LAK run on Ni6TiSi2Ge2 (Amm2) (remark: doubtful: it includes the strain energy of another functional's geometry) finished: excess enthalpy over a mechanical mixture of P-6m2 Ni6TiGe4 and P-6m2 Ni6TiSi4 = -11.41 meV atom⁻¹